compound  case  theory  remark  quadrupole coupling C_Q of ⁷¹Ga [MHz]  field-gradient asymmetry η
amorphous form of InGaZnO<sub>4</sub>  Ga atom (bonded to 4 O; 3.69 Å from the defect) at an O vacancy (charge +2; the missing O was bonded to 1 In, 1 Ga and 1 Zn; nearest metals Zn at 2.0 Å, Ga at 2.3 Å, In at 2.5 Å, Ga at 3.1 Å and Ga at 3.3 Å)  DFT (r2SCAN)  such values missed their lab check; a learned potential made the glass  -9.8  0.35